| crystal | space group | case | functional | remark | result | expt. |
|---|---|---|---|---|---|---|
| BaSnPCl | R3m | - | HSE06 | - | calculated electronic band gap 1.57 eV | - |
| In$_4$Ga$_3$P$_6$As | Cm | phosphorus-site selenium ($\mathrm{Se_{P}}$) (site 5 of 6), 1-in-12 replacement | r2SCAN | - | unit cell dimension a 17.75 Å; b-axis lattice constant 4.120 Å; unit-cell edge length c 9.962 Å; average distance from the dopant site to its 4 nearest neighbors 2.653 Å; volume change per atom 1.966 % | - |
| BiSbTe$_3$ | C2/m | two-dimensional (2D) nanosheet, number of layers: 2 | HSE06@PBE | - | calculated E$_g$ (direct) 0.725 eV | - |
| zinc-blende BP | - | (110) surface plane, 6.4 Å thick film | PBE | - | electron affinity χ 5.13 eV | - |
| ordered HfMo$_{0.5}$W$_{0.5}$O$_5$ | Cm | neutral hafnium monovacancy ($\mathrm{V_{Hf}}$) (site 1 of 2), 28-atom supercell | PBEsol | - | average outward breathing displacement of the defect's nearest neighbours 0.283 Å; maximum change in position of a host atom 1.166 Å | - |
| InSe | Pnnm | (010) surface plane, 16.7 Å thick film | PBE | - | calculated electronic band gap 0.00 eV | bulk InSe (ε and β): band gap = 1.25 eV (298 K, direct, approximate) |
| ordered NiGe$_{0.5}$Si$_{0.5}$ | Pmc2$_1$ | (010) surface plane, 5.6 Å thick film | PBEsol | - | surface energy 2.21 J/m^2 | - |
| TiReSi | P$\bar{6}$2m | (10$\bar{1}$0) surface plane, 13.8 Å thick film | SevenNet-0 (machine-learned potential) | - | surface energy 1.94 J/m^2 | - |
| beta-MoSi2 | P6222 | - | LDA | - | calculated HOMO-LUMO gap 0.033 eV | - |
| ordered YSc$_{1.5}$In$_{1.5}$N$_4$ | Pmm2 | - | r2SCAN | - | static dielectric constant κ 48.7 | - |
| In2GaAs3 | Cc | (010) surface, 19.0 Å film | HSEsol | - | calculated electronic band gap 1.10 eV | - |
| BiTe | P$\bar{3}$m1 | neutral tellurium antisite on the bismuth site ($\mathrm{Te_{Bi}}$) (site 3 of 3), 36-atom host supercell, Bi-rich regime | PBE+D4 | doubtful: it includes the strain energy of another functional's geometry | defect formation energy 0.54 eV | - |
| CaF$_2$ | Pmc2$_1$ | (010) surface plane, 12.5 Å thick film | r2SCAN | - | IP 8.29 eV | CaF2 (Fm-3m): ionisation energy = 11.96 eV (printed as work function, counted from valence band top) |
| ordered In$_{0.5}$Ga$_{0.5}$As$_{0.5}$Sb$_{0.5}$ | R3m | (11$\bar{2}$0) surface plane, 8.8 Å thick film | PW91 | doubtful: it includes the strain energy of another functional's geometry | surface energy 0.43 J/m^2 | - |
| MgZnSi2O6 | R3 | - | rigid-ion Morse (force field) | - | bulk modulus B 194 GPa | - |
| Ni$_2$Al$_5$ | P6$_3$/mmc | nickel-site silver ($\mathrm{Ag_{Ni}}$) (9-fold site), 1-in-8 replacement | PBEsol | - | N(E) within ~0.4 eV of E$_F$ 0.337 states/eV per atom | - |